First-principles data

Si5C3Ge2 (#119), +1.6% biaxial strain in the (001) plane by DFT (r2SCAN) (remark: doubtful) => E_strain 4.512 meV/atom
CdZn3S3Te (P3m1), -0.75% uniaxial strain along [1-100] by Stillinger-Weber (force field) => E_strain 0.521 meV/atom, uniaxial stress (tension positive) -0.942 GPa
Ag2PbO2 (C2/c), +2.4% biaxial strain in the (010) plane, other dimensions held by DFT-PBEsol => E_strain 8.648 meV/atom, mean biaxial stress (tension positive) 3.201 GPa
matlockite-type BaFCl, +3.6% shear strain between [001] and [110] by DFT (r2SCAN) => E_strain 2.007 meV/atom, shear stress 0.765 GPa
RbAsCl3F (#1), -4.5% biaxial strain in the (001) plane, other dimensions held by DFT-PBEsol => E_strain 9.522 meV/atom, mean biaxial stress (tension positive) -1.304 GPa
AgSn2 (Fm-3m), -0.8% biaxial strain in the (111) plane by r2SCAN+SOC => E_strain -0.605 meV/atom, mean biaxial stress (tension positive) 0.463 GPa
Ga2PSb (R3m), +2.4% biaxial strain in the (0001) plane by r2SCAN+rVV10 => E_strain 12.44 meV/atom, mean biaxial stress (tension positive) 3.302 GPa
AgAlO2 (#194), +3% uniaxial strain along [0001], other dimensions held by MS-PBEl => E_strain 12.92 meV/atom, uniaxial stress (tension positive) 12.10 GPa
ordered Sn0.5Ge0.5Se2 (#12), -1.5% biaxial strain in the (100) plane by DFT (LDA) => E_strain 3.066 meV/atom, mean biaxial stress (tension positive) -1.658 GPa
ordered MgTe0.25Se0.75 (#221), -2% biaxial strain in the (111) plane by DFT (r2SCAN) => E_strain 7.646 meV/atom, mean biaxial stress (tension positive) -2.867 GPa
MgAgCl3 (P-31m), +2.4% biaxial strain in the (11-20) plane, other dimensions held by PET-MAD-S 1.6 (machine-learned potential) => E_strain 3.804 meV/atom, mean biaxial stress (tension positive) 0.902 GPa
SrThBr6 (#148), -1% biaxial strain in the (0001) plane by PET-OMat-S+D3(BJ) (machine-learned potential) => E_strain 0.546 meV/atom, mean biaxial stress (tension positive) -0.253 GPa